Y5ZnSe4 in I4/m / r2SCAN, with independent particles / film extinction coefficient at 365 nm: 1.08 / Re(ñ) of the film at 365 nm: 1.86
cubic Y3InBi4 in Pm-3m / r2SCAN, with independent particles / film extinction coefficient at 365 nm: 2.30 / Re(ñ) of the film at 365 nm: 2.45
Ti2C in R-3m / r2SCAN, with independent particles / film extinction coefficient at 365 nm: 2.07 / Re(ñ) of the film at 365 nm: 2.89
AuSi in Pmma / r2SCAN, with independent particles / film extinction coefficient at 365 nm: 1.98 / Re(ñ) of the film at 365 nm: 3.45
cubic ScPtAs in F-43m / r2SCAN, with independent particles / film extinction coefficient at 365 nm: 2.32 / Re(ñ) of the film at 365 nm: 2.98
hexagonal Zr2TiO3 in P-62m / r2SCAN+U with the gap of HSE06, with independent particles / film extinction coefficient at 365 nm: 2.49 / Re(ñ) of the film at 365 nm: 2.14
Cu2MgO4 in P2/c / r2SCAN with the gap of HSE06, with independent particles / film extinction coefficient at 365 nm: 0.56 / Re(ñ) of the film at 365 nm: 2.89
rhombohedral Pt3Se4 in R-3m / r2SCAN+D4, with independent particles / film extinction coefficient at 365 nm: 2.42 / Re(ñ) of the film at 365 nm: 1.79
monoclinic TaWO5 in C2/c / r2SCAN+U with the gap of HSE06, with independent particles / film extinction coefficient at 365 nm: 0.65 / Re(ñ) of the film at 365 nm: 3.14
hexagonal TmSiO in P63mc / r2SCAN with the gap of HSE06, with independent particles / film extinction coefficient at 365 nm: 1.36 / Re(ñ) of the film at 365 nm: 4.20
CaBe2As2 in P-3m1 / r2SCAN with the gap of HSE06, with independent particles / film extinction coefficient at 365 nm: 1.01 / Re(ñ) of the film at 365 nm: 3.72
IrV3O8 in Pmmm / r2SCAN+U, with independent particles / film extinction coefficient at 365 nm: 1.09 / Re(ñ) of the film at 365 nm: 2.79